Cs5RbCl2Br4 (C2/m)
functional: MACE-MPA-0 (machine-learned potential)
average volume per atom: 46.5 Å³/atom

Sr2MnO3 (Immm)
functional: PET-OMat-S (machine-learned potential)
average volume per atom: 15.1 Å³/atom